Calculated properties

## NaSrZnBi intermetallic [F-43m]
HSE06 results
average volume per atom: 30.0 Å³ per atom

## CaMg2P2O8 [P-3]
r2SCAN results
average volume per atom: 13.4 Å³ per atom

## CdSiF6 [R-3], +1% biaxial strain in the (10-10) plane
SevenNet-0 (machine-learned potential) results
average volume per atom: 13.8 Å³ per atom

## indium gallium arsenide (In5Ga2As7) [I-4m2]
PBEsol results
average volume per atom: 26.6 Å³ per atom

## Sc2SiAl [Pmma]
SevenNet-0 (machine-learned potential) results
remark: doubtful: it relaxed to a cell whose proportions differ from the given one's by over 8%
average volume per atom: 18.5 Å³ per atom

## HgHf2Ti [P4/mmm]
r2SCAN results
average volume per atom: 20.3 Å³ per atom

## Y2SiAlC [P4/mmm]
vdW-DF2 results
average volume per atom: 20.0 Å³ per atom

## beryllium magnesium zinc telluride (BeMg2Zn2Te5) [R3m]
r2SCAN results
average volume per atom: 29.4 Å³ per atom